Calculations on spinel Li₂MnCl₄ (element: Mn) with PBEsol+U+V (U and V by linear response) yield a maximum local magnetic moment (PBEsol+U+V) of 4.37 Bohr magnetons.